We ran HSE06 hybrid DFT on the Pd-Sn compound Pd5Sn [R32, no. 155] (remark: without LO-TO splitting) and found that its maximum zone-center phonon frequency (no LO-TO splitting) is 202 cm^-1. When ZnCrF6 [R-3] (+2.4% uniaxial strain along [0001]) is calculated with MACE-MPA-0 (machine-learned potential) (remark: without LO-TO splitting), the maximum zone-center phonon frequency (no LO-TO splitting) is 562 cm^-1. When zinc tungsten nitride (ZnWN2) [P63mc, no. 186] is calculated with r2SCAN meta-GGA (remark: without LO-TO splitting), the maximum zone-center phonon frequency (no LO-TO splitting) is 873 cm^-1. We ran HSE06 hybrid DFT on cadmium mercury zinc telluride (CdHgZn2Te4) [Cm, no. 8] (remark: without LO-TO splitting) and found that its maximum zone-center phonon frequency (no LO-TO splitting) is 173 cm^-1. We ran HSEsol on the Nb-Pt compound NbPt2 [I4/mmm, no. 139] (remark: without LO-TO splitting) and found that its maximum zone-center phonon frequency (no LO-TO splitting) is 181 cm^-1. We ran HSE06 hybrid DFT on barium hafnium selenide (Ba2HfSe4) [I4/mmm, no. 139] ((001)-plane biaxial strain: +1%) (remark: without LO-TO splitting) and found that its maximum zone-center phonon frequency (no LO-TO splitting) is 218 cm^-1. We ran MACE-MPA-0 (machine-learned potential) on Ga2SbS4 [I4/m, no. 87] (+2.4% biaxial strain in (001), no Poisson relaxation) (remark: without LO-TO splitting) and found that its maximum zone-center phonon frequency (no LO-TO splitting) is 364 cm^-1. When Ta2AlCo5 [C222] (+2.4% uniaxial strain along [100], other dimensions held) is calculated with r2SCAN meta-GGA (remark: without LO-TO splitting), the maximum zone-center phonon frequency (no LO-TO splitting) is 366 cm^-1. We ran r2SCAN meta-GGA on TlSbF4 [C2, no. 5] (remark: without LO-TO splitting) and found that its maximum zone-center phonon frequency (no LO-TO splitting) is 514 cm^-1. When vanadium molybdenum chromium oxide (VMo2CrO6) [R3, no. 146] (P = 6 GPa) is calculated with DFT (PBEsol) (remark: without LO-TO splitting), the maximum zone-center phonon frequency (no LO-TO splitting) is 718 cm^-1. When the V-Fe-Ni compound VFe2Ni [P4/mmm, no. 123] (P = 2.5 GPa) is calculated with PET-OMat-S (machine-learned potential) (remark: without LO-TO splitting), the maximum zone-center phonon frequency (no LO-TO splitting) is 290 cm^-1. When Hf2Ge2SeS [P4mm, no. 99] is calculated with DFT-LDA (remark: without LO-TO splitting), the maximum zone-center phonon frequency (no LO-TO splitting) is 270 cm^-1. We ran PET-OMAD-S (machine-learned potential) on B19 MoRh [Pmma] (+2.4% uniaxial strain along [010]) (remark: without LO-TO splitting) and found that its maximum zone-center phonon frequency (no LO-TO splitting) is 214 cm^-1. When Au2CdSnS3Te [Cm] is calculated with PET-MAD-S 1.6 (machine-learned potential) (remark: without LO-TO splitting), the maximum zone-center phonon frequency (no LO-TO splitting) is 340 cm^-1. We ran HSE06 hybrid DFT on MgZn2SeTeS [Cm] (remark: without LO-TO splitting) and found that its maximum zone-center phonon frequency (no LO-TO splitting) is 351 cm^-1. When lead silicide (PbSi9) [Imm2, no. 44] is calculated with PET-OMAD-S (machine-learned potential) (remark: without LO-TO splitting), the maximum zone-center phonon frequency (no LO-TO splitting) is 491 cm^-1.